Computed values

When Bi2CdS4 [I-42d] (at 6 GPa) is calculated with DFT-PBE, the atomic volume is 21 Å³/atom.
When ZnHfO3 [R3c] is calculated with DFT-PBEsol, the atomic volume is 11 Å³/atom.
When Mo2Ru3Co [Cm] (+2.4% uniaxial strain along [010]) is calculated with SevenNet-l3i5 (machine-learned potential), the atomic volume is 14 Å³/atom.
When Ni2OSBr2 [No. 25] (external pressure of 4.5 GPa) is calculated with DFT (LDA), the atomic volume is 16 Å³/atom.